Calculated properties

At the r²SCAN level, Li2GeV2SiO10 (Pm) shows a volume of 11.6 Å³ per atom.
According to r²SCAN, ScCuAl₅ (P4/mmm) has a states at the Fermi level per eV per atom of its element (Sc 3d) of 0.51, a states at the Fermi level per eV per atom of its element (Cu 3d) of 0.084 and a states at the Fermi level per eV per atom of its element (Al 3p) of 0.17.
At the r²SCAN level, La3Y5S8 (R-3m) shows a mean Bader charge (La) of 1.48 e, a mean Bader charge (Y) of 1.77 e and a mean Bader charge (S) of -1.66 e.
According to r2SCAN+rVV10, Sc2PTe2 (R-3m) has a mean interband ε2 from 800 to 2500 nm of 17.
According to r²SCAN, Sr₈Rh₅ (Pm3̄m) has a bulk modulus of 38 GPa.
At the r²SCAN level, Zr₅Ge₂As₂ (Cmce) shows a reflectance (450 nm) of 40 %, a reflectance (550 nm) of 43 %, a reflectance (633 nm) of 46 % and a reflectance (650 nm) of 47 %.
According to r²SCAN, ZrNbO4 (I41md) has a mean Bader basin volume (Zr) of 10.3 Å³, a mean Bader basin volume (Nb) of 10.3 Å³ and a mean Bader basin volume (O) of 13.5 Å³.
According to r²SCAN, Sr2MnPd3Sn4 (P-4m2) has an electrons per atom (filled shells, Mn 3d) of 5.5, a band centre from the Fermi level (filled shells, Mn 3d) of -3.28 eV, an electrons per atom (filled shells, Pd 4d) of 9.4, a band centre from the Fermi level (filled shells, Pd 4d) of -3.20 eV, an electrons per atom (filled shells, Sn 5s) of 1.5 and a band centre from the Fermi level (filled shells, Sn 5s) of -7.44 eV.